DFT results

CsCdAuS₂ (#67), calculated at 300 K
functional: r2SCAN+rVV10
cubic force at classical thermal amplitudes (% of harmonic): 26
four-phonon percentage of the total scattering rate of heat-carrying phonons: 23
percentage contribution of tunneling to thermal conductivity: 13

Li₇TaO₆ (#146), calculated at 300 K
functional: r2SCAN
cubic force at classical thermal amplitudes (% of harmonic): 18
four-phonon percentage of the total scattering rate of heat-carrying phonons: 6
percentage contribution of tunneling to thermal conductivity: 19

SrTeO₃ (strontium tellurite) (#14), calculated at 600 K
functional: r2SCAN
cubic force at classical thermal amplitudes (% of harmonic): 24
four-phonon percentage of the total scattering rate of heat-carrying phonons: 21
percentage contribution of tunneling to thermal conductivity: 35

CdSnAsP (Cc), at 300 K
functional: r2SCAN+rVV10
cubic force at classical thermal amplitudes (% of harmonic): 18
four-phonon percentage of the total scattering rate of heat-carrying phonons: 17
percentage contribution of tunneling to thermal conductivity: 1

InGa7As8 (F-43m), at 300 K
functional: r2SCAN
cubic force at classical thermal amplitudes (% of harmonic): 16
four-phonon percentage of the total scattering rate of heat-carrying phonons: 10

BaMn(PO₄)F₂ (#14), calculated at 300 K
functional: r2SCAN+U
cubic force at classical thermal amplitudes (% of harmonic): 15
four-phonon percentage of the total scattering rate of heat-carrying phonons: 17
percentage contribution of tunneling to thermal conductivity: 32

half-Heusler ScPdSb (#216), calculated at 300 K
functional: r2SCAN
cubic force at classical thermal amplitudes (% of harmonic): 16
four-phonon percentage of the total scattering rate of heat-carrying phonons: 6
percentage contribution of tunneling to thermal conductivity: 0.00

TlGaTe₂ (thallium gallium telluride) (#140), calculated at 300 K
functional: r2SCAN+rVV10
cubic force at classical thermal amplitudes (% of harmonic): 21
four-phonon percentage of the total scattering rate of heat-carrying phonons: 27
percentage contribution of tunneling to thermal conductivity: 10

Mg2ZnO3 (Cc), at 600 K
functional: r2SCAN
cubic force at classical thermal amplitudes (% of harmonic): 28
four-phonon percentage of the total scattering rate of heat-carrying phonons: 9

As₂Te₃O₁₁ (#2), calculated at 300 K
functional: r2SCAN+rVV10
cubic force at classical thermal amplitudes (% of harmonic): 14
four-phonon percentage of the total scattering rate of heat-carrying phonons: 9
percentage contribution of tunneling to thermal conductivity: 12

CaCrF₅ (#15), calculated at 300 K
functional: r2SCAN+U
cubic force at classical thermal amplitudes (% of harmonic): 18
four-phonon percentage of the total scattering rate of heat-carrying phonons: 30
percentage contribution of tunneling to thermal conductivity: 18

SrPd₄O₈ (#166), calculated at 300 K
functional: r2SCAN
cubic force at classical thermal amplitudes (% of harmonic): 16
four-phonon percentage of the total scattering rate of heat-carrying phonons: 4
percentage contribution of tunneling to thermal conductivity: 4